Calculated properties

Crystal & Case & Theory & Remark & Result \\
\hline
the gas-phase dissociative electron attachment e⁻ + RuO2H2 → Ru(O)H2 + O⁻ & - & CCSD(T)//ωB97X-D3(BJ) & not checked against measurements; some of this molecule's thresholds have a large triples correction & thermochemical threshold E$_{th}$(0 K) 4.28 eV \\
ferroelectric TaLiO$_{3}$ & substitutional C on the Ta site ($\mathrm{C_{Ta}}$), chemical potentials referenced to the elemental phases & r²SCAN with HSE06 band edges & not checked against measurements & formation energy for E$_{F}$ in the middle of the band gap 8.21 eV; q minimizing the formation energy E$_{f}$(q) at E$_{F}$ = E$_{g}$/2 above the VBM -1 e \\
gaseous Mo(C6H6)2 & p = 10 Pa, p(N$_{2}$) = 100 Pa & unimolecular rate theory on ωB97M-V//PBE0-D3(BJ) & this method missed its lab check on main-group rates; unsure, as CCSD(T) disagrees & lg(k$_{upper}$ / s⁻¹) at 100 °C, one-step unimolecular decomposition, sum over channels -26.7; lg(k$_{upper}$ / s⁻¹) at 200 °C, one-step unimolecular decomposition, sum over channels -17.1; lg(k$_{upper}$ / s⁻¹) at 300 °C, one-step unimolecular decomposition, sum over channels -10.8; lg(k$_{upper}$ / s⁻¹) at 400 °C, one-step unimolecular decomposition, sum over channels -6.5; T at which k$_{uni}$,max = 0.01 s⁻¹ (upper bound, all one-step unimolecular decomposition channels) 545 °C \\
hydroxylated α-cristobalite SiO$_{2}$(101) with 4.9 single silanols per nm² & reaction O-AlMe(OiPr)* + O3 → O-Al(OiPr)(OOOMe)* (oxidant's insertion; following O-H* + AlMe2(OiPr) → O-AlMe(OiPr)* + CH4; the grafted Al is bonded to one O and one OH of the surface), 1.63 nm² surface cell & RPBE//r²SCAN+rVV10 & not checked against measurements & adsorption energy before reaction (negative if bound) 0.22 eV; E(product) − E(separated reactants) -2.50 eV \\